{"compound": "CsK2Mn3(P2O7)2Cl", "space_group": "P2/c", "method": "r2SCAN+U", "electrons per atom (filled shells, Cs 5p)": 6.0, "band centre from the valence band top (filled shells, Cs 5p) [eV]": -7.37, "electrons per atom (filled shells, K 3p)": 6.0, "band centre from the valence band top (filled shells, K 3p) [eV]": -11.81, "electrons per atom (filled shells, Mn 3d)": 5.2, "band centre from the valence band top (filled shells, Mn 3d) [eV]": -2.10}
{"compound": "TaNb2Mn9", "space_group": "R-3m", "method": "r2SCAN meta-GGA", "electrons per atom (filled shells, Ta 5d)": 4.1, "band centre from the Fermi level (filled shells, Ta 5d) [eV]": -2.09, "electrons per atom (filled shells, Nb 4d)": 4.4, "band centre from the Fermi level (filled shells, Nb 4d) [eV]": -2.12, "electrons per atom (filled shells, Mn 3d)": 5.7, "band centre from the Fermi level (filled shells, Mn 3d) [eV]": -2.92}
{"compound": "CePt2Al2", "space_group": "P4/nmm", "method": "r2SCAN meta-GGA", "electrons per atom (filled shells, Al 3p)": 2.1, "band centre from the Fermi level (filled shells, Al 3p) [eV]": -3.25}
{"compound": "Sc12Co5Sn", "space_group": "Immm", "method": "r2SCAN meta-GGA", "electrons per atom (filled shells, Sc 3d)": 1.9, "band centre from the Fermi level (filled shells, Sc 3d) [eV]": -1.47, "electrons per atom (filled shells, Co 3d)": 8.0, "band centre from the Fermi level (filled shells, Co 3d) [eV]": -1.91, "electrons per atom (filled shells, Sn 5s)": 1.4, "band centre from the Fermi level (filled shells, Sn 5s) [eV]": -7.80}
{"compound": "Mn2RhPt", "space_group": "P4/mmm", "method": "r2SCAN meta-GGA", "electrons per atom (filled shells, Mn 3d)": 5.5, "band centre from the Fermi level (filled shells, Mn 3d) [eV]": -3.04, "electrons per atom (filled shells, Rh 4d)": 8.5, "band centre from the Fermi level (filled shells, Rh 4d) [eV]": -2.35, "electrons per atom (filled shells, Pt 5d)": 9.1, "band centre from the Fermi level (filled shells, Pt 5d) [eV]": -3.55}
{"compound": "Tl2AgPdF6", "space_group": "I4/m", "method": "r2SCAN meta-GGA", "electrons per atom (filled shells, Tl 6s)": 1.9, "band centre from the Fermi level (filled shells, Tl 6s) [eV]": -3.77, "electrons per atom (filled shells, Tl 6p)": 0.4, "band centre from the Fermi level (filled shells, Tl 6p) [eV]": -4.73, "electrons per atom (filled shells, Ag 4d)": 9.7, "band centre from the Fermi level (filled shells, Ag 4d) [eV]": -2.36}
{"compound": "AgTa(PO4)2", "space_group": "C2/m", "method": "r2SCAN meta-GGA", "electrons per atom (filled shells, Ag 4d)": 9.8, "band centre from the valence band top (filled shells, Ag 4d) [eV]": -1.15, "electrons per atom (filled shells, Ta 5d)": 2.3, "band centre from the valence band top (filled shells, Ta 5d) [eV]": -6.13, "electrons per atom (filled shells, P 3p)": 1.0, "band centre from the valence band top (filled shells, P 3p) [eV]": -6.42}
{"compound": "Ba6As3O2", "space_group": "I4/mmm", "method": "r2SCAN+rVV10", "electrons per atom (filled shells, Ba 5p)": 5.9, "band centre from the Fermi level (filled shells, Ba 5p) [eV]": -12.54, "electrons per atom (filled shells, As 4s)": 1.8, "band centre from the Fermi level (filled shells, As 4s) [eV]": -8.68, "electrons per atom (filled shells, As 4p)": 4.7, "band centre from the Fermi level (filled shells, As 4p) [eV]": -0.58}
{"compound": "Sr2In3Ga", "space_group": "Cm", "method": "r2SCAN meta-GGA", "electrons per atom (filled shells, In 5s)": 1.2, "band centre from the Fermi level (filled shells, In 5s) [eV]": -6.00, "electrons per atom (filled shells, In 5p)": 2.5, "band centre from the Fermi level (filled shells, In 5p) [eV]": -2.62, "electrons per atom (filled shells, Ga 4s)": 1.2, "band centre from the Fermi level (filled shells, Ga 4s) [eV]": -6.50}
{"compound": "AgCuSnF6", "space_group": "P-31c", "method": "r2SCAN meta-GGA", "electrons per atom (filled shells, Sn 5p)": 0.7, "band centre from the Fermi level (filled shells, Sn 5p) [eV]": -8.00, "electrons per atom (filled shells, F 2p)": 5.6, "band centre from the Fermi level (filled shells, F 2p) [eV]": -6.61}
{"compound": "YOF", "space_group": "P21/c", "method": "r2SCAN meta-GGA", "electrons per atom (filled shells, Y 4d)": 1.1, "band centre from the valence band top (filled shells, Y 4d) [eV]": -2.48, "electrons per atom (filled shells, O 2p)": 4.9, "band centre from the valence band top (filled shells, O 2p) [eV]": -1.30, "electrons per atom (filled shells, F 2p)": 5.6, "band centre from the valence band top (filled shells, F 2p) [eV]": -3.81}
{"compound": "DyTi2Ga4", "space_group": "I4/mmm", "method": "r2SCAN meta-GGA", "electrons per atom (filled shells, Ga 4p)": 2.3, "band centre from the Fermi level (filled shells, Ga 4p) [eV]": -3.05}
{"compound": "UCo2Ge2", "space_group": "C2/m", "method": "r2SCAN meta-GGA", "electrons per atom (filled shells, Ge 4s)": 1.3, "band centre from the Fermi level (filled shells, Ge 4s) [eV]": -9.24, "electrons per atom (filled shells, Ge 4p)": 2.8, "band centre from the Fermi level (filled shells, Ge 4p) [eV]": -3.55}
{"compound": "Ni3Fe2Ti(PO4)6", "space_group": "R3", "method": "r2SCAN+U", "electrons per atom (filled shells, P 3p)": 1.0, "band centre from the valence band top (filled shells, P 3p) [eV]": -5.48, "electrons per atom (filled shells, O 2p)": 5.0, "band centre from the valence band top (filled shells, O 2p) [eV]": -3.37}
{"compound": "Sr4Al6O12(SO4)", "space_group": "I-43m", "method": "r2SCAN meta-GGA", "electrons per atom (filled shells, Al 3p)": 0.7, "band centre from the valence band top (filled shells, Al 3p) [eV]": -2.87, "electrons per atom (filled shells, S 3p)": 1.2, "band centre from the valence band top (filled shells, S 3p) [eV]": -6.11, "electrons per atom (filled shells, O 2p)": 5.2, "band centre from the valence band top (filled shells, O 2p) [eV]": -2.06}
{"compound": "CaSe2O5", "space_group": "Pbca", "method": "r2SCAN meta-GGA", "electrons per atom (filled shells, Se 4p)": 2.1, "band centre from the valence band top (filled shells, Se 4p) [eV]": -4.78, "electrons per atom (filled shells, O 2p)": 4.9, "band centre from the valence band top (filled shells, O 2p) [eV]": -2.57}